Simulation summary

Within rev-vdW-DF2//r2SCAN+rVV10, the reaction HfH4* → Hf vacancy + HfH4(g) at a top Hf atom (originally bonded to 6 F; already out on the surface, 6.3 Å from its lattice site) on surface-fluorinated monoclinic HfO2(-111) (F coverage: 18.3 atoms/nm²) (surface: rebuilt, cell area: 1.31 nm²) (remark: not checked against measurements; the last uptake includes an O atom's return to its site; the surface has many rebuilt forms, and lower ones may exist; the surface is metastable, as it has a lower form) is found to have a desorption energy of the etch product of 3.59 eV. The reaction Sc(dmae)3* → Sc vacancy + Sc(dmae)3(g) (dmae = 2-dimethylaminoethoxide) at a top Sc atom (originally bonded to 5 F) on five-coordinate site of ScF3(100) (1.62 nm² supercell) was studied in ωB97M-V//r2SCAN+rVV10 (remark: not checked against measurements; crowded by its periodic images; includes a rearrangement of the surface; the vacancy's form may be peculiar to r2SCAN+rVV10), where its desorption energy of the etch product equals 7.08 eV. The reaction Zr(CH3COO)4* → Zr(CH3COO)4(g) at the added Zr atom (originally bonded to 6 F) on β-ZrF4(100) with one extra ZrF4 unit (1.54 nm² supercell) was studied in HSE06-D3(BJ)//r2SCAN+rVV10 (remark: not checked against measurements; a state may be metastable), where its desorption energy of the etch product equals 3.36 eV. The reaction AlI* + 2 F* → Al vacancy + AlF2I(g) at a top Al atom (originally bonded to 5 F) on α-AlF3, (11-20) surface (1.39 nm² supercell) was studied in rev-vdW-DF2//r2SCAN+rVV10 (remark: not checked against measurements), where its desorption energy of the etch product equals 3.49 eV. The reaction Sn(OiPr)3* + F* → Sn vacancy + SnF(OiPr)3(g) at a top Sn atom (originally bonded to 5 O and 1 F) on fluorinated rutile SnO2(110) (9.3 F/nm²) (1.29 nm² supercell) was studied in rev-vdW-DF2//r2SCAN+rVV10 (remark: not checked against measurements; a state may be metastable; sensitive to the slab's thickness), where its desorption energy of the etch product equals 2.94 eV.